First-principles data

When gaseous GaMe2(hfac) (name: (hexafluoroacetylacetonato)dimethylgallium) is calculated with B2GP-PLYP-D3(BJ)//ωB97X-D3(BJ) (remark: not checked against measurements), the vertical ionization energy is 9.71 eV, the adiabatic ionization energy is 8.97 eV, the vertical electron affinity is 1.26 eV, the adiabatic electron affinity is 1.87 eV and the anion vertical detachment energy is 2.34 eV.
When gaseous AlH3(NMe3) (name: trihydrido(trimethylamine)aluminium) is calculated with r2SCAN-D4//ωB97X-D3(BJ) (remark: not checked against measurements), the vertical ionization energy is 9.38 eV and the adiabatic ionization energy is 8.40 eV.
We ran CCSD(T)//ωB97X-D3(BJ) on gaseous PF2 (name: phosphorus difluoride) (remark: not checked against measurements) and found that its vertical ionization energy is 9.11 eV, its adiabatic ionization energy is 8.82 eV, its vertical electron affinity is 0.52 eV, its adiabatic electron affinity is 0.74 eV and its anion vertical detachment energy is 0.99 eV.
We ran B2GP-PLYP-D3(BJ)//ωB97X-D3(BJ) on gaseous ZrF4(NCMe) (name: (acetonitrile)tetrafluorozirconium) (remark: not checked against measurements) and found that its vertical ionization energy is 13.49 eV, its adiabatic ionization energy (the cation is rearranged) is 11.22 eV, its adiabatic electron affinity is 0.63 eV and its anion vertical detachment energy is 2.28 eV.
When gaseous Ir(MeCp)(C2H4)2 (name: bis(ethylene)(methylcyclopentadienyl)iridium) is calculated with r2SCAN-D4//ωB97X-D3(BJ) (remark: not checked against measurements), the vertical ionization energy is 7.28 eV and the adiabatic ionization energy is 6.78 eV.
When gaseous GeMe2(NMe2) (name: (dimethylamido)dimethylgermanium) is calculated with PBE0-D3(BJ)//ωB97X-D3(BJ) (remark: not checked against measurements), the vertical ionization energy is 6.61 eV, the adiabatic ionization energy is 5.70 eV, the vertical electron affinity is 0.49 eV, the adiabatic electron affinity is 1.18 eV and the anion vertical detachment energy is 1.98 eV.
We ran B2GP-PLYP-D3(BJ)//ωB97X-D3(BJ) on gaseous SiMe3(acac) (name: (acetylacetonato)trimethylsilane) (remark: not checked against measurements) and found that its vertical ionization energy is 8.82 eV, its adiabatic ionization energy (the cation is in loosely held pieces) is 7.13 eV, its adiabatic electron affinity is 0.18 eV and its anion vertical detachment energy is 0.83 eV.
We ran r2SCAN-D4//ωB97X-D3(BJ) on gaseous WClBr3 (name: tribromochlorotungsten) (remark: not checked against measurements) and found that its vertical ionization energy is 7.88 eV, its adiabatic ionization energy is 7.73 eV, its vertical electron affinity is 1.53 eV, its adiabatic electron affinity is 2.06 eV and its anion vertical detachment energy is 2.58 eV.
When gaseous ZnMe(CF3) (name: methyl(trifluoromethyl)zinc) is calculated with B2GP-PLYP-D3(BJ)//ωB97X-D3(BJ), the vertical ionization energy is 10.46 eV.
We ran PBE0-D3(BJ)//ωB97X-D3(BJ) on gaseous SiO (name: silicon monoxide) and found that its vertical ionization energy is 11.41 eV and its adiabatic ionization energy is 11.40 eV.
When gaseous Sn(NEtMe) (name: (ethylmethylamido)tin) is calculated with r2SCAN-D4//ωB97X-D3(BJ) (remark: not checked against measurements), the vertical ionization energy is 6.35 eV, the adiabatic ionization energy is 6.16 eV, the vertical electron affinity is 0.59 eV, the adiabatic electron affinity is 0.79 eV and the anion vertical detachment energy is 1.02 eV.
When gaseous InClBr2 (name: dibromochloroindium) is calculated with ωB97M-V//ωB97X-D3(BJ) (remark: not checked against measurements), the vertical ionization energy is 10.95 eV, the adiabatic ionization energy is 10.32 eV, the vertical electron affinity is 1.16 eV, the adiabatic electron affinity is 2.43 eV and the anion vertical detachment energy is 3.41 eV.